DFT results

Formula & Case & Functional & Remark & Total energy difference, heaped or upright configuration minus flat-lying configuration [eV] \\
\hline
Mn_2 on fully CH$_{3}$-terminated Si(111) (one CH$_{3}$ on each top Si atom) & no reaction with the surface & rev-vdW-DF2 & the same calculation in r2SCAN+rVV10 missed its lab check; may include a change of the surface itself; an atom lies within the surface; rests on an intact structure that is metastable against reacting with the surface; the flat form isn't level & -0.74 \\
a 5-atom Sb cluster on Rh(111) & unreacted with the surface & PBEsol & the same calculation in r2SCAN+rVV10 missed its lab check & 3.00 \\
6-atom Ru cluster on the bare m-WO$_{3}$(001) surface & no reaction with the surface & r²SCAN+rVV10 & this method missed its lab check; may include a change of the surface itself; the flat form isn't level & -3.02 \\
Sb_4 cluster on the hydroxylated ($\bar{1}$11) surface of monoclinic HfO$_{2}$ with 2.3 nm⁻² terminal OH and 2.3 nm⁻² bridging OH & no reaction with the surface & PBEsol & the same calculation in r2SCAN+rVV10 missed its lab check; the flat form isn't level & -0.98 \\
3-atom Nb cluster on the bare, p(2×2)-reconstructed Ge(100) surface with buckled dimers & no reaction with the surface & rev-vdW-DF2 & the same calculation in r2SCAN+rVV10 missed its lab check; may include a change of the surface itself; an atom lies within the surface; the flat form isn't level & 0.00 \\
Fe_2/ML-WS$_{2}$ (ML = monolayer) & no reaction with the surface & rev-vdW-DF2 & the same calculation in r2SCAN+rVV10 missed its lab check; rests on an intact structure that is metastable against reacting with the surface & 0.30 \\
Fe cluster with 5 atoms on Mo(110) & no reaction with the surface & RPBE & the same calculation in r2SCAN+rVV10 missed its lab check & 0.98 \\
a 4-atom Zn cluster on bare rutile TiO2(110) & unreacted with the surface & rev-vdW-DF2 & the same calculation in r2SCAN+rVV10 missed its lab check; depends on the slab's thickness; the flat form isn't level & 0.33 \\
a 4-atom Re cluster on bare AlN(10-10) & unreacted with the surface & HSE06+D3(BJ)//r²SCAN+rVV10 & the same calculation in r2SCAN+rVV10 missed its lab check & 0.87 \\
cluster of 6 Mn atoms on the bare GaAs(110) surface & no reaction with the surface & HSE06+D3(BJ)//r²SCAN+rVV10 & the same calculation in r2SCAN+rVV10 missed its lab check; a larger cell may hold a lower, longer shape; rests on an intact structure that is metastable against reacting with the surface; its magnetic state differs between methods; the flat form isn't level & 0.09 \\
a 6-atom Re cluster on monolayer 1T-PtSe2 & unreacted with the surface & rev-vdW-DF2 & the same calculation in r2SCAN+rVV10 missed its lab check; rests on an intact structure that is metastable against reacting with the surface & -3.42 \\
Nb_4 on clean tetragonal W$_{2}$N(001) (β-Mo$_{2}$N structure) & no reaction with the surface & r²SCAN+rVV10 & this method missed its lab check; rests on an intact structure that is metastable against reacting with the surface; the program warned about an electronic state; the slab's magnetism may be an artefact; the surface is metastable, as it has a lower form & 2.77 \\